At the DFT (r2SCAN) level, potassium platinum hydride (K$_3$PtH$_5$) [P4/mbm] shows a Pt–H nearest-neighbor distance of 1.65 Å and a K–H nearest-neighbor distance of 2.69 Å.

According to r2SCAN+U, BaNdCuO$_2$(BO$_3$) [P4bm] has a B–O nearest-neighbor distance of 1.38 Å, a Cu–O nearest-neighbor distance of 1.94 Å, a Nd–O nearest-neighbor distance of 2.48 Å and a Ba–O nearest-neighbor distance of 2.80 Å.